PBE predicts that zinc-blende GaP (F-43m) has a conduction-band effective mass of 0.09 m₀. Experiment gives it an electron mass of 0.25 m_e (n-type, cyclotron mass, B along [100], pulsed-field cyclotron resonance).
LDA gives Y2ScInN4 (Pmmm, no. 47) (+6.75% shear strain between [100] and [010]) a conduction-band effective mass of 0.18 m₀.
PBEsol gives ordered Cd0.5Zn0.5S (P3m1, no. 156) (+1% biaxial strain in the (0001) plane) a conduction-band effective mass of 0.14 m₀.
PBEsol predicts that Cs2AlGaS4 (C2, no. 5) (+2.4% biaxial strain in the (001) plane) has a conduction-band effective mass of 0.36 m₀.
PBE predicts that AuScSn2O6 (Pmm2, no. 25) (at 5 GPa) has a conduction-band effective mass of 0.30 m₀.
r2SCAN predicts that In5GaAl2N8 (Cm, no. 8) has a conduction-band effective mass of 0.12 m₀.
LDA predicts that a 2D sheet of GaTe (gallium monotelluride) (remark: doubtful: the result may have an error that comes from the set-up or the analysis) has a conduction-band effective mass of 0.27 m₀.
PBEsol predicts that ZnInGaTe4 (C2, no. 5) (+3% biaxial strain in the (001) plane) has a conduction-band effective mass of 0.09 m₀.